Calculated properties

compound & space group & case & theory & remark & result \\
\hline
bixbyite (Ia-3) In$_2$O$_3$ with a hydroxylated (111) face carrying bridging OH at an areal density of 3.4 nm⁻² & - & Si atom (in C3H9Si; bonded to 3 C, and to O of the surface) of reacted SiMe3Cl (split into C3H9Si (on O) and Cl (on In)), adsorbate coverage of 0.56 per nm² & r²SCAN+rVV10 & other products may be lower & minimum Si–C bond length 1.87 angstrom; maximum Si–C bond length 1.88 angstrom; r(Si_ads–O_surf) 1.64 angstrom; z coordinate relative to the highest non-hydrogen atom of the slab without adsorbate 2.0 angstrom \\
orthorhombic SrBi$_2$Ta$_2$O$_9$ & Cmc2$_1$, No. 36 & Zn-on-Bi substitution & hybrid DFT (HSE06) & this charge state isn't settled & nearest-neighbour Zn–O distance, charge state +3 1.91 angstrom; zinc displacement from the lattice site in the +3 charge state 1.43 angstrom \\
clean rutile TiO$_2$(110) slab & - & ordered monolayer of the thiol C11H24OS (R-SH → RS* + H*, R = 11-hydroxyundecyl, H* on a surface anion) & optB88-vdW on rev-vdW-DF2 geometries & not checked against measurements; sensitive to the slab's thickness; a small difference, which magnifies errors; at one density or more, protons moved, so the layer isn't quite the equation's product & incremental reaction energy per added molecule (2.61 → 3.49 nm⁻², negative if exothermic) -2.5 eV \\
Ca-doped m-ZrO$_2$ (P21/c), 6.25 cat% Ca, with 3.12% compensating O vacancies & - & in-plane lattice fixed to the polar phase's (001) plane at 0% biaxial strain, most stable orientation of this phase, one Zr$_{30}$Ca$_2$O$_{62}$ special quasirandom structure & r²SCAN+rVV10 & - & theoretical density 5.621 g cm⁻³; effective phonon frequency of the polar modes 348 1/cm \\
amorphous indium gallium zinc oxide with an atomic ratio of In:Ga:Zn = 1:1:2 & - & O atom (bonded to 2 In and 1 Zn; 3.42 Å from the defect) at interstitial H (charge -1; as H on metal; nearest metals Zn at 1.7 Å, In at 2.0 Å, In at 2.8 Å, Zn at 3.1 Å and Ga at 3.4 Å) & DFT (r2SCAN) & such values missed their lab check; a learned potential made the glass; usually not the lowest form at this charge & oxygen-17 quadrupolar coupling C_Q -2.32 MHz; electric field gradient asymmetry parameter 0.79 \\
quartz-type GeO$_2$ & - & defect pair of a F-on-O substitution and an Y-on-Ge substitution, energetically preferred configuration in each charge state & DFT (r2SCAN) & the supercell may bias an open shell's anisotropy; not checked against measurements & formation energy shift per percent of tensile biaxial (001) strain, q = +1, at E$_F$ = E$_V$ -53 meV/%; lowest slope of formation energy vs. tensile strain among defect orientations, uniaxial stress along [100], charge +1, Fermi level at the valence band maximum -55 meV/%; upper limit over orientations of the formation energy vs. tensile strain slope, uniaxial stress along [100], charge +1, Fermi energy at the valence band edge 25 meV/% \\
zinc-blende GaAs & F-43m & C on As's site next to S on As's site, charge 0, atom: S with 4 Ga at 2.45 to 2.69 Å, part of the defect & DFT (r2SCAN) & - & ground-state Bader charge of S -0.88 e \\
gaseous NbCl5(C2H4) & - & name: pentachloro(ethylene)niobium & binary-encounter-Bethe (BEB) theory on G0W0 levels//ωB97X-D3(BJ) & not checked against measurements & maximum total ionisation cross section by electron impact 27.3 Å²; electron energy at the ionization cross section maximum 69 eV \\
diffusion of the interstitial C in bulk θ-CuAl2 & - & - & r²SCAN+rVV10 & the same calculation in r2SCAN missed its lab check & migration energy 0.84 eV \\
gaseous HfCpBr2 & - & name: dibromo(cyclopentadienyl)hafnium & G0W0@ωB97X-D3(BJ)//ωB97X-D3(BJ) & not checked against measurements & IE of occupied level 7, numbered from the top with degenerate levels merged 11.5 eV; IE of occupied level 8, numbered from the top with degenerate levels merged 11.8 eV; IE of occupied level 9, numbered from the top with degenerate levels merged 13.9 eV; IE of occupied level 10, numbered from the top with degenerate levels merged 14.3 eV; IE of occupied level 11, numbered from the top with degenerate levels merged 14.5 eV; IE of occupied level 12, numbered from the top with degenerate levels merged 18.3 eV \\
homogeneous gas-phase protolytic reaction between SiH$_2$Br$_2$ and H$_2$ producing SiH$_3$Br and HBr & - & - & transition-state theory with Eckart tunneling on PW6B95-D3(BJ)//ωB97X-D3(BJ) & the same calculation in ωB97M-V missed its lab check on rates & log10(k$_∞$/cm³ molecule⁻¹ s⁻¹) at 100 °C -40.2; log10(k$_∞$/cm³ molecule⁻¹ s⁻¹) at 200 °C -34.2; log10(k$_∞$/cm³ molecule⁻¹ s⁻¹) at 300 °C -30.2; log10(k$_∞$/cm³ molecule⁻¹ s⁻¹) at 400 °C -27.4 \\
reaction [TaOF$_2$(OH)$_2$(H$_2$O)]⁻(aq) ⇌ [TaOF$_2$(OH)$_3$]²⁻(aq) + H⁺(aq) & - & - & ωB97M-V/SMD//B3LYP-D4 with 12 explicit outer waters plus a DLPNO-CCSD(T) correction found without them & the same calculation in ωB97M-V/SMD missed its lab check; the method's mean absolute error on like measurements is 1.9 log units & −log K$_a$ at 25 °C 10.2 \\
isolated W adatom on Cu(100) with 25% Pt in the top layer & - & - & transition-state theory on r²SCAN+rVV10 & not checked against measurements; a lower route may have been missed; a lower site may have been missed; the adatom is metastable, as it's lower once it enters or rearranges the surface; functionals disagree on its spin; the added element's arrangement is assumed; the prefactor is assumed, and may be tenfold off & single-path rate of place exchange between adatom and surface atom at 25 °C 120000 s⁻¹; single-path rate of place exchange between adatom and surface atom at 100 °C 5.2e+06 s⁻¹; single-path rate of place exchange between adatom and surface atom at 250 °C 4.3e+08 s⁻¹; single-path rate of place exchange between adatom and surface atom at 400 °C 5.3e+09 s⁻¹ \\
amorphous In-Ga-Zn oxide (In:Ga:Zn = 3:1:2) & - & O atom (bonded to 2 In and 1 Ga; 2.92 Å from the defect) at an O vacancy with one H 3.3 Å away (charge -1; as H on metal; the missing O was bonded to 3 In and 1 Zn; the metals nearest to the vacant site are In at 1.7 Å, In at 2.1 Å, In at 2.5 Å, In at 2.7 Å and Zn at 3.7 Å) & DFT (r2SCAN) & such values missed their lab check; a learned potential made the glass; it may ionize in a larger cell; metals trap two of the electrons, and in HSE06 such forms are almost never as stable as charge +1 & oxygen-17 quadrupolar coupling C_Q 5.14 MHz; electric field gradient asymmetry parameter 0.58 \\
pristine ($\bar{1}$11) facet of m-ZrO$_2$ & - & C atom (bonded to 3 H and Al) of intact adsorbed AlMe2Cl, adsorbate coverage of 0.75 per nm² & r²SCAN on r²SCAN+rVV10 geometries & - & ground-state Bader charge of C -0.75 e; Bader atomic charge q(C) in the core-hole final state, hole charge counted -1.36 e; Bader electron gain ΔN of the adsorbate in response to core ionization (overestimates the transferred charge) 0.11 \\
reaction Ru(cymene)(chd)* → Ru(chd)* + cymene* on Ru(0001) precovered with 5.0 O per nm² & - & 1.59 nm² cell, chd: 1,3-cyclohexadiene, cymene: p-cymene & harmonic transition-state theory on r²SCAN+rVV10//rev-vdW-DF2 & the same calculation in rev-vdW-DF2 missed its lab check on clean surfaces' barriers; DFT didn't follow the whole path; may be too fast, as any rise to the separated fragments isn't counted & log10 k$_f$(200 °C) in s⁻¹ 4.8; log10 k$_f$(300 °C) in s⁻¹ 6.0; log10 k$_f$(400 °C) in s⁻¹ 6.8 \\
bilayer of GaSe-type GaInSe2 (Se-In-Ga-Se from the bottom) on SnSe2 midway between AbC AccA and AbC BaaB stacking & - & registry given bottom first, anions in caps, strained to a shared lattice constant a & HSE06-D3(BJ) on r²SCAN+rVV10 geometries & not checked against measurements & potential step (top vacuum minus bottom vacuum) 297.7 mV \\
clean Co(0001) surface & - & Cl atom (bonded to 3 Co of the surface) of the adsorbed product of the step AlCl3 → AlCl2* + Cl*, adsorbate coverage of 1.19 per nm² & PBEsol ΔSCF on r²SCAN+rVV10 geometries & its lab check passed, but had no case like this; the product may have lower forms & binding energy of the Cl 2p3/2 photoemission line (zero at the Fermi level, calibrated using one measured line) 198.71 eV \\
ferroelectric o-phase (Pca21) ZrO$_2$ (001) layer between two grounded Ta-terminated TaC (111) contacts & - & t$_{FE}$ = 8 cation layers, B1-TaC strained to the FE lattice, abrupt monodomain model, P vs. cubic fluorite & r²SCAN+rVV10 & this method missed its lab check; includes any change in the interface's bonding & change in electron Schottky barrier height on polarization reversal (P away from minus toward the electrode) -0.77 eV; effective electrode screening length (λ$_{eff}$) -0.054 angstrom \\
amorphous oxide of In and Zn in the atomic ratio 1:2 & - & O atom (bonded to 2 In and 1 Zn at 1.91 to 2.12 Å), undefected host, quenched structure no. 4 & DFT (r2SCAN) & such values missed their lab check; a learned potential made the glass & oxygen-17 quadrupolar coupling C_Q 5.57 MHz; electric field gradient asymmetry parameter 0.55 \\
amorphous In-Zn oxide (In:Zn = 2:1) & - & Zn atom (bonded to 4 O; 2.68 Å from the defect) at interstitial H (charge -1; as a hydroxyl; nearest metals Zn at 2.2 Å, In at 2.3 Å, In at 2.4 Å, In at 2.6 Å and Zn at 2.7 Å) & DFT (r2SCAN) & such values missed their lab check; a learned potential made the glass; it may ionize in a larger cell; metals trap two of the electrons, and in HSE06 such forms are almost never as stable as charge +1; includes a lasting rearrangement of the glass & C_Q(⁶⁷Zn) -25.8 MHz; electric field gradient asymmetry parameter 0.78 \\
MgO & - & Hf-on-Mg substitution, charge +1, spin 1/2, about D4h symmetry & DD-PBE0 on HSE06 geometries & - & summed spin population Σρ(Hf) 0.65 electrons; summed spin population Σρ(Mg) 0.06 electrons; summed spin population Σρ(O) 0.28 electrons \\
Sb interstitial in a-AlN & - & q = 0, ensemble mean over amorphous models, lowest-energy site in each & r²SCAN+rVV10 on r²SCAN geometries & not checked against measurements; a learned potential made the glass; charge or spin leaves the guest in some cells; the glass settled further in some cells & insertion energy relative to bulk Sb 3.03 eV; incorporation energy relative to an isolated Sb atom 0.24 eV \\
sublimation Ga2(C5H12N3)2(NMe2)4(s) → Ga2(C5H12N3)2(NMe2)4(g) (C5H12N3 has SMILES CN(C)C(=[N-])N(C)C) & - & molecular crystal, P$\bar{1}$, Z = 2 per primitive cell, hypothetical packing taken from the Al analogue, ordered model of a disordered structure & r²SCAN-D4//rev-vdW-DF2 & the same calculation in rev-vdW-DF2 missed its lab check on differences between like compounds & static sublimation energy without vibrational contributions 141.3 kJ mol⁻¹; sublimation enthalpy at 298 K, estimated as the static lattice energy magnitude minus 2RT 136.3 kJ mol⁻¹; dispersion component (D4) of the static energy of sublimation 96.4 kJ mol⁻¹ \\
2×1-reconstructed (100) face of germanium with each row consisting of identically oriented SH–Ge–Ge–H dimers & - & band of the Mo-O stretch of O bonded to Mo (the higher in wavenumber of 2 such; one mode per cell) at the reacting site after the step S-H* + MoO2Cl2 → S-MoO2Cl* + HCl, lateral cell size 1.3 nm² & DFT-PBEsol & not checked against measurements; the product may have lower forms; rough, from few k-points & infrared intensity per cell, sum of the two in-plane polarizations 140 km/mol \\
Si dangling bond (backed by three O) with As in place of the Si near the interface of SiO2 on Si0.5Ge0.5(001) strained to Si & - & 3.2 Å deep in a-SiO$_2$, measured from interface 2 & hybrid DFT (HSE06) & one site in one model; shallow levels aren't counted & charge state stable throughout the band gap of Si$_{0.5}$Ge$_{0.5}$ 0.00 e \\
vacancy on the Si sublattice near the nitrided SiO$_2$/4H-SiC interface on the polar faces & - & 3.8 Å into the 4H-SiC from interface 2, the C face, (000-1), of 4H-SiC against nitrided SiO2, at a site bonded to 4 C & TASK & one site in one model; the defect moves or rebonds away from this site; its rebonding leaves an atom further out short of a bond; the same calculation in HSE06 missed its lab check & E$_t$ − E$_v$ (+2/+1), 4H-SiC 0.96 eV; E$_t$ − E$_v$ (+1/-1), 4H-SiC 1.42 eV \\
amorphous indium gallium zinc oxide with an atomic ratio of In:Ga:Zn = 3:2:1 & - & In atom (bonded to 4 O; to 5 O without the defect; 1.98 Å from the defect) at an O vacancy (charge 0; the missing O was bonded to 3 In; nearest metals In at 1.7 Å, In at 2.0 Å, In at 2.3 Å, Ga at 3.0 Å and Ga at 3.5 Å) & DFT (r2SCAN) & not checked against measurements; a learned potential made the glass; with the core hole its sign may differ & In 1s BE shift (initial state only) vs. mean In BE of the defect-free film 0.16 eV; In 1s binding energy shift without final-state effects, relative to the same atom in the absence of the defect 0.65 eV \\
CoAl & Pm$\bar{3}$m, No. 221 & under [100] uniaxial compressive stress & DFT-PBEsol & past the first instability in r2SCAN & compressive load per unit instantaneous area at 20% axial shortening 101.6 GPa; compressive load per unit instantaneous area at 22% axial shortening 115.3 GPa; compressive load per unit instantaneous area at 24% axial shortening 132.6 GPa; compressive load per unit instantaneous area at 26% axial shortening 152.9 GPa; compressive load per unit instantaneous area at 28% axial shortening 175.4 GPa; compressive load per unit instantaneous area at 30% axial shortening 201.0 GPa \\
amorphous oxide of Ga and Zn in the atomic ratio 5:1 & - & Ga atom (neighbours O at 1.84, 1.84 and 1.94 Å; H at 1.54 Å; nearest metal Ga at 2.96 Å; 1.54 Å from the defect) at an O vacancy holding one H (charge -1; as H on metal; the missing O was bonded to 3 Ga; nearest metals Ga at 1.8 Å, Ga at 1.8 Å, Ga at 1.9 Å, Zn at 3.6 Å and Ga at 3.6 Å) & HSE06 on r²SCAN geometries & such values missed their lab check; a learned potential made the glass; metals trap two of the electrons & ⁷¹Ga QCC (C_Q) -33.0 MHz; electric field gradient asymmetry parameter 0.65 \\
zinc-doped AlAs (F-43m) with a dopant concentration of 3.4×10²⁰ atoms/cm³ (1.56% of the aluminum replaced) & - & neutral dopants arranged periodically, fixed undoped r2SCAN cell, without spin-orbit interaction & LAK on r²SCAN geometries & not checked against measurements & Fermi level depth below the valence band maximum (undoped host, rigid-band approximation, same hole concentration) 0.092 eV; N(E$_F$) of the undoped host with rigid bands at the same hole concentration 5.5e+21 per eV per cm³ \\
TS1 of aqueous Al-N oxidation by H$_2$O$_2$ in the AlN cluster model Al(OH)$_2$(H$_2$O)-NH$_2$ & - & 3 further explicit waters, etchant at 1 mol/L, multistep oxidation; at this point: Al-O forms and 2 H transfers & B3LYP-D4/C-PCM & - & distance between the central Al and the leaving N 2.025 angstrom; magnitude of the imaginary frequency ν‡ 1216 1/cm; incipient Al–O bond length 2.069 angstrom; angle of the bond being formed to the leaving-group bond 177 ° \\